CO adsorbed on the Ru(0001) surface precovered with 5.9 × 10^14 N atoms/cm², 1.02 nm² cell by rev-vdW-DF2 => d_min(C–Ru), adsorbate C to surface Ru 1.91 angstrom, r(C–O) within the adsorbate 1.15 angstrom